Simulation summary

A Hf_Sc center (site 2 of 3) in S5 Sc5 Se1 (#2) (site fraction 1/15) was studied in r2SCAN+SOC (remark: doubtful: it includes the strain energy of another functional's geometry), where its substitution energy E_sub equals 1.49 eV.
A neutral H_i center in P2 Ru1 Sc6 (#157) (simulation box of 27 atoms) was studied in BEEF-vdW, where its N(E) within ~0.4 eV of E_F equals 0.943 states/eV per atom.
A Sb_V center in Pt2 S6 V1 (#164) (site fraction 1/4) was studied in r2SCAN+rVV10, where its lattice parameter a equals 3.520 Å, its lattice parameter c equals 16.00 Å, its avg. dopant–NN distance (6 neighbors) equals 2.517 Å and its relative variation of the volume per atom equals 3.032 %.
A neutral v_Ge center (site 2 of 3) in ordered Si0.5Ge0.5 (#187) (simulation box of 36 atoms) was studied in r²SCAN, where its mean outward displacement of first-shell atoms from the defect site equals -0.278 Å and its greatest distance moved by any host atom equals 0.333 Å.
A (1 1 0) slab of Co2 Cu1 Hf3 (#123) (film thickness 6.7 Å) was studied in GGA-PBEsol, where its work function equals 3.98 eV.
Within HSE03+SOC, the (100) surface of BaPt2Al2 (P4/nmm) (11.1 Å film) (remark: doubtful: it includes the strain energy of another functional's geometry) is found to have an E_surf of 0.84 J/m^2.
C1 N2 Nb3 (#71) was studied in PET-OMat-S (machine-learned potential) (remark: without LO-TO splitting), where its highest-frequency Γ mode without LO–TO splitting equals 704 cm^-1.
Within LDA, P substituting for As in Ba2As (I4/mmm) (1 in 10) (remark: doubtful: it includes the strain energy of another functional's geometry) is found to have a substitution energy E_sub of 0.30 eV.
Within GGA-PBEsol, a (10-10) slab of Ag1 Cl3 Sn1 (#148) (film thickness 4.1 Å) is found to have an E_surf of 0.07 J/m^2.
A Cu_Ni center in Li2 Ni1 O3 (#12) (site fraction 1/8) was studied in PBEsol+SOC, where its total spin moment per cell equals 1 Bohr magnetons, its maximum spin magnetic moment on a single atom equals 0.370 Bohr magnetons and its maximum magnitude of the site-projected orbital moment equals 0.015 Bohr magnetons.
Re substituting for Ru in Ca2LaRuO6 (R-3) (1 in 4) was studied in GGA-PBEsol (remark: doubtful: two programs disagree under PBEsol), where its substitution energy E_sub equals -2.20 eV.
A Mn_Ir center in Ca1 Ir1 La1 Sr2 (#123) (site fraction 1/6) was studied in r2SCAN+rVV10, where its N(E) within ~0.4 eV of E_F equals 0.780 states/eV per atom, its spin polarization around the Fermi energy equals -3.30 %, its total spin moment per cell equals 3.724 Bohr magnetons and its maximum spin magnetic moment on a single atom equals 3.927 Bohr magnetons.
Within HSE03, the (001) surface of Mo3Pd2N (P4132) (6.8 Å film) is found to have a theoretical band-gap energy of 0.00 eV.
Within HSE06, Ba1 O7 Rh4 S1 (#8) (two dopants in close proximity) is found to have a total spin moment per cell of 0.000 Bohr magnetons and a maximum spin magnetic moment on a single atom of 0.636 Bohr magnetons.
Within r²SCAN, a neutral Y vacancy (next to 3 Sb and 3 Te) in Y6Sb2AsTe3 (P-1) (36-atom cell, from the pure elements) is found to have a defect formation energy of 1.91 eV.
Within r²SCAN, Ti3RhIr8 (P2/m) is found to have a bulk modulus K of 312 GPa.
Within r2SCAN+SOC, the (110) surface of SrSn4 (Cmcm) (18.3 Å film) is found to have a work function of 3.33 eV.
Within r²SCAN, a neutral Nb_Co center in Co4 Nb1 Rh1 (#216) (simulation box of 24 atoms) is found to have a N(E) within ~0.4 eV of E_F of 0.933 states/eV per atom, a spin polarization around the Fermi energy of -53.19 %, a total spin moment per cell of 24.85 Bohr magnetons and a maximum spin magnetic moment on a single atom of 1.960 Bohr magnetons.
Within r²SCAN, ordered W0.8Mo0.2 (#87) is found to have a lattice parameter a of 7.078 Å and a lattice parameter c of 3.165 Å.
Within GGA-PBEsol, a neutral v_As center in As2 S1 Se3 Sn6 (#2) (36-atom cell, chemical potentials of the pure elements) is found to have a defect formation energy of 0.55 eV.
Re1 S4 W1 (#59) was studied in HSE06, where its N(E) within ~0.4 eV of E_F equals 0.312 states/eV per atom.
Ag substituting for Au (5-fold site) in La2PdAu3Ge4 (P4mm) (1 in 12) was studied in r2SCAN+SOC, where its N(E) within ~0.4 eV of E_F equals 0.369 states/eV per atom.
A (1 1 0) slab of C4 Nb1 Ta2 W1 (#99) (film thickness 6.6 Å) was studied in GGA-PBEsol, where its work function equals 3.79 eV.
Within r²SCAN, Cd1 Ge2 Na6 (#12) is found to have a shortest nearest-neighbor distance of 2.573 Å.